With r2SCAN+rVV10, we obtain for Sb2 Sr1 Zn1 (#139) a density of 6.00 g/cm³, an energy above competing phases of 5 meV/atom, a cohesive energy of 2.99 eV/atom and a states at Fermi level of 0.13 per eV per atom.
With r2SCAN+rVV10, we obtain for K1 Mg1 Na2 P1 (#129) a density of 1.56 g/cm³, an energy above competing phases of 41 meV/atom, a cohesive energy of 2.16 eV/atom and a states at Fermi level of 0.18 per eV per atom.
Calculations on Co1 Si2 Ta2 (#71) with PBE yield a density of 11.24 g/cm³, an energy above competing phases of 13 meV/atom, a cohesive energy of 6.73 eV/atom and a states at Fermi level of 0.57 per eV per atom.
Calculations on Be1 Ga1 Zr1 (#187) with PBEsol yield a density of 6.28 g/cm³ and a states at Fermi level of 0.34 per eV per atom.
With r2SCAN, we obtain for F2 H1 Na1 (#58) a density of 2.36 g/cm³, an energy above competing phases of -32 meV/atom and a cohesive energy of 3.68 eV/atom. As measured, F2 H1 Na1 (R-3m) has a density of 2.14 g/cm³.
With r2SCAN, we obtain for Ba1 Mg2 Si2 (#139) a density of 3.38 g/cm³, an energy above competing phases of -10 meV/atom, a cohesive energy of 3.36 eV/atom and a states at Fermi level of 0.15 per eV per atom.
With r2SCAN, we obtain for K1 Lu1 O2 (#166) a density of 6.72 g/cm³, an energy above competing phases of -166 meV/atom and a cohesive energy of 5.73 eV/atom.
With r2SCAN+rVV10, we obtain for As1 Nb2 Te3 Zr1 (#11) a density of 6.79 g/cm³, an energy above competing phases of 42 meV/atom, a cohesive energy of 5.10 eV/atom and a states at Fermi level of 0.50 per eV per atom.
With r2SCAN, we obtain for antiperovskite Sc3AlC a density of 3.16 g/cm³, an energy above competing phases of -145 meV/atom, a cohesive energy of 5.35 eV/atom and a states at Fermi level of 0.09 per eV per atom.
Calculations on Ge1 Te1 Th1 (#139) with r2SCAN yield a density of 8.71 g/cm³, a cohesive energy of 5.16 eV/atom and a states at Fermi level of 0.20 per eV per atom. As measured, Ge1 Te1 Th1 (tetragonal) has a density of 8.97 g/cm³ (powder, X-ray density).
Calculations on Ti4Ru5Sb2 (P3m1) with r2SCAN yield a density of 8.89 g/cm³, an energy above competing phases of 0 meV/atom and a cohesive energy of 5.74 eV/atom.
With r2SCAN, we obtain for Fe1 Rh3 (#194) a density of 11.25 g/cm³, an energy above competing phases of 23 meV/atom and a states at Fermi level of 0.82 per eV per atom.
With r2SCAN, we obtain for B1 Ir3 Sc1 (#221) a density of 15.05 g/cm³, an energy above competing phases of 92 meV/atom, a cohesive energy of 7.02 eV/atom and a states at Fermi level of 0.42 per eV per atom.
With r2SCAN, we obtain for La3Pt4Ge16 (I4/mmm) a density of 8.37 g/cm³, a cohesive energy of 4.66 eV/atom and a states at Fermi level of 0.157 per eV per atom.
Calculations on NaLiGa2Te4 (I-4) with r2SCAN+rVV10 yield a density of 4.45 g/cm³, an energy above competing phases of 31 meV/atom and a cohesive energy of 3.04 eV/atom.
Calculations on rock-salt KH with r2SCAN yield a density of 1.47 g/cm³, an energy above competing phases of -85 meV/atom and a cohesive energy of 1.88 eV/atom. Measurements on KH (Fm-3m) find a density of 1.43 g/cm³ (rock salt, X-ray density) and a cohesive energy of 88 kcal/mol, or 1.91 eV per atom (atomization energy per formula unit).